Heusler TiNi₂Sn was studied in r2SCAN+rVV10, where its density of states within about 0.2 eV of the Fermi energy equals 0.608 states/eV per atom and its mean magnitude of the group velocity on the Fermi surface equals 3.374 10⁵ m/s. Within PET-OMat-S (machine-learned potential), Cu₂SiSe₃ (Imm2) is found to have a lowest zone-center optical phonon frequency (negative if imaginary) of 56.01 cm-1, a lattice thermal conductivity at room temperature, averaged over x, y and z of 3.592 W/(m K) and a Tr(κL)/3 at room temperature with zero isotopic mass variance of 3.632 W/(m K). ScSnTe (P4/nmm) (+1% (001) biaxial strain) was studied in r²SCAN, where its density of states within about 0.2 eV of the Fermi energy equals 0.479 states/eV per atom, its strain energy equals 2.540 meV per atom and its average in-plane stress (σxx + σyy)/2 (tensile > 0) equals 1.479 GPa. Within r²SCAN, LaPdGe₂Si (I4mm) is found to have a volume of 19.6 Å3/atom. TaAu2Cu (P4/mmm) was studied in r²SCAN, where its volume equals 15.9 Å3/atom. Within PBEsol, Hf₄ZnAlN₂ (P-6m2) is found to have a volume of 15.3 Å3/atom. Within HSE06, CsScMnCl6 (P312) is found to have a density of 2.500 g/cm3, a mean nearest-neighbour distance of 2.617 angstrom, a lattice parameter along the a axis of 6.617 angstrom, a c-axis lattice parameter of 7.805 angstrom and an average nearest-neighbor distance at the 6-coordinate Cs site of 3.509 angstrom. WTi₃SSe₇ (P3m1) was studied in r2SCAN+D3(BJ), where its density of states within about 0.4 eV of the Fermi energy equals 0.340 states/eV per atom.